Calculated properties

A Pb-for-Si substitution (Pb_Si) in beta-Si3N4 was studied in DFT-r2SCAN, where its minimum Pb–N interatomic distance in charge state 0 equals 2.03 Å, its off-center displacement of Pb (charge state 0) equals 0.11 Å, its minimum Pb–N interatomic distance in charge state -2 equals 2.23 Å and its off-center displacement of Pb (charge state -2) equals 1.93 Å.